| compound | system | method | remark | Bader charge of the Si atom [e] | total Bader charge of the ligands [e] | outward displacement of the Si atom [Å] | length of the Si atom's shortest bond to the surface [Å] | number of the Si atom's remaining bonds to the surface |
|---|---|---|---|---|---|---|---|---|
| amorphous SiO2 with 4.1 F per nm² | top Si atom (originally bonded to 3 O and 1 F) carrying 1 acac (the surface has 1 F fewer), 1.45 nm² cell | r2SCAN+rVV10 | a state may be metastable; one patch of a glass that a learned potential made | 3.36 | -0.81 | -0.06 | 1.64 | 3 |